formula & symmetry & case & theory & mean distance from Li to its 4 nearest neighbours [Å] & mean distance from Cu to its 4 nearest neighbours [Å] \\
\hline
CuLiLa2Sr2S2Te4 & C2/m & SL with (m, n) = (2, 2) & r2SCAN meta-GGA & 2.648 & 2.596 \\